DFT (r2SCAN) predicts that a (0001) slab of rhombohedral La<sub>2</sub>NiMnO<sub>6</sub> [R-3] has a surface energy σ of 1.50 J m-2.
DFT (r2SCAN) predicts that a (110) slab of tetragonal In<sub>2</sub>SnTe [P4/nmm] (remark: perhaps lowered by a distortion) has a surface energy σ of 0.20 J m-2.
DFT (r2SCAN) gives tetragonal BaSnSb<sub>2</sub> [I4/mcm] a G of 19 GPa and a tensile modulus of 49 GPa.
DD-r2SCANH with spin-orbit coupling predicts that monoclinic Al<sub>2</sub>Se<sub>3</sub> [Cc] has a computed bandgap energy of 3.58 eV. Experiment gives it a band gap of 3.1 eV (α, monoclinic).
hybrid DFT (HSE06) gives RbZn4P3 [P4/mmm] a computed minimum direct band gap of 0.98 eV and a computed E<sub>g</sub> (with SOC) of 0.96 eV.
r2SCAN+rVV10 gives triclinic VIn<sub>3</sub>Al<sub>8</sub>Sb<sub>12</sub> [P1] a mean atomic volume of 30.5 Å^3/atom.
HSE06+D3 gives ScInTe3 [Cmc21] a computed minimum direct band gap of 1.14 eV, a computed E<sub>g</sub> (with SOC) of 0.73 eV, a density ρ of 5.84 g/cm3 and a ΔE vs. competing phases of 22 meV per atom.
hybrid DFT (HSE06) predicts that two-layer pseudowollastonite (CaSiO<sub>3</sub>) has a computed minimum direct band gap of 6.57 eV, a density ρ of 2.90 g/cm3 and a ΔE vs. competing phases of 20 meV per atom. Experimentally, CaSiO3 (C2/c) has a density of 2.9 g/cm³ (pseudowollastonite).
DFT (r2SCAN) gives orthorhombic Ta<sub>2</sub>TeS<sub>3</sub> [Imm2] a maximum local moment m<sub>max</sub> of 0.30 μB, a magnetization of 0.00 T, an abs(P(E<sub>F</sub>)) of 0.00 % and an E(lowest non-FM order) − E(FM) of -42 meV per magnetic atom.
the study of a defect (r2SCAN, against HSE06's band edges) predicts that an Ag interstitial in 2H-SiC [P6<sub>3</sub>mc] has a mid-gap defect formation energy in the most favourable chemical-potential limit of 9.88 eV and a ΔE<sub>f</sub> of the interstitial (E<sub>F</sub> at mid-gap, μ of the pure element) of 9.88 eV.
r2SCAN+rVV10, against HSE06's band edges gives Be incorporated on the B sublattice in monoclinic C<sub>6</sub>H<sub>4</sub>B<sub>2</sub>N<sub>2</sub>SeCl<sub>6</sub> [C2/c] a distance of the deepest charge transition level from the closer band edge of 0.94 eV, a donor ionization energy of 2.32 eV and a dopant acceptor ionization energy E<sub>A</sub> − E<sub>V</sub> of 0.94 eV.
HSEsol gives RhBe16Sn7Ge8As32 [P2] a magnetic moment of 0.00 μB per atom.
r2SCAN+rVV10 predicts that the (110) surface of BaCu2Al3 [Cmcm] has a surface energy σ of 1.04 J m-2.
DFT (r2SCAN) predicts that tetragonal Ni<sub>7</sub>InAs<sub>2</sub> [I4/mmm] has a magnetic moment of 0.00 μB per atom.
band alignment in G0W0 (on r2SCAN's bands) gives a (001) slab of monoclinic Ga<sub>2</sub>(SO<sub>4</sub>)(TeO<sub>3</sub>)(OH)<sub>2</sub> [P2<sub>1</sub>/m] a G₀W₀ ionisation potential (IP) of 10.86 eV and a depth of the G0W0 conduction band minimum below the vacuum level at the most stable surface of 3.68 eV.
DD-RSH-CAM with spin-orbit coupling predicts that MgGeP2 [I-42d] has a computed minimum direct energy gap less the fundamental gap with the dielectric-dependent range-separated hybrid DD-RSH-CAM of 0.00 eV.